DFT results

[DFT-PBEsol] ScTiP in P4/nmm: resistivity times mean free path, ρλ (in the basal plane) = 9.428 10⁻¹⁶ Ω m², resistivity times mean free path, ρλ (along c) = 18.77 10⁻¹⁶ Ω m², Poisson's ratio (Hill average) = 0.262, longitudinal speed of sound in a polycrystal = 7.325 km/s, transverse speed of sound in a polycrystal = 4.159 km/s, elastic Debye temperature = 544.8 K
[DFT-PBEsol] NaLiPdF6 in P312: energy of formation = -2.08 eV per atom
[SOGGA] CuAlSe2 in P4_2/m, +1.5% equibiaxial strain in (001) (remark: without LO-TO splitting): top optical phonon = 430 cm⁻¹
[HSE12s] BaMgCu2P2 in P-3m1, -0.5% equibiaxial strain in (11-20): volume = 18.8 Å³ per atom